DFT results

We ran SevenNet-l3i5 (machine-learned potential) on InCu₂Ni₂Pd in P3m1, No. 156 and found that its lowest zone-center optical phonon frequency (negative if imaginary) is 75.89 cm^-1.

We ran HSE06 on Cd₃Tm in Pm3̄m, No. 221 and found that its near-Fermi-level density of states (DOS, window half-width ≈ 0.2 eV) is 0.468 states/eV per atom, its spin polarisation near the Fermi level is -0.29 % and its maximum site-projected spin moment is 1.071 μB.

When Ga₂Cd₃Sr in P6/mmm, No. 191 (fixed SrAg₃Ga₂ cell) is calculated with PBEsol, the near-Fermi-level density of states (DOS, window half-width ≈ 0.2 eV) is 0.289 states/eV per atom.

We ran r²SCAN+D4 on Hg₂MgS₃ in Cm, No. 8 (Imm2 ordered phase) and found that its calculated band gap Eg is 0.96 eV.

When SnCl₃Br in Pmn2₁, No. 31 (at 1 gigapascals) is calculated with PBEsol+D3(BJ), the me* is 0.71 m_e.

We ran HSE06 on CrAlF6 in Fm-3m and found that its V/N is 12.7 Å^3/atom.

When ZnPtF6 in R-3 is calculated with HSE06, the formation energy from the elements is -1.87 eV/atom.

We ran r²SCAN+D3(BJ) on ordered MoReS₂.₅Te₀.₅Se in Pm, No. 6 and found that its V/N is 19.3 Å^3/atom.

We ran vdW-DF2 on chalcopyrite zinc germanium diarsenide in I4̄2d, No. 122 (at 0.5 gigapascals) and found that its modulus of rigidity (Hill average) is 30.18 GPa, its E_VRH is 74.70 GPa, its C11 is 75.52 GPa, its C12 is 33.05 GPa, its C13 is 33.68 GPa and its C33 is 75.16 GPa.

We ran r2SCAN on Ag₈Fe in I4/mmm, No. 139 and found that its net spin moment is 0.35 μB/atom.

When SO₄ in C2/c, No. 15 is calculated with B3LYP, the maximum site-projected spin moment is 0.458 μB.

When CaFeSn in P4/nmm is calculated with PBEsol+SOC, the near-Fermi-level density of states (DOS, window half-width ≈ 0.2 eV) is 0.798 states/eV per atom, the maximum site-projected spin moment is 2.421 μB and the maximum on-site orbital magnetic moment (absolute value) is 0.107 μB.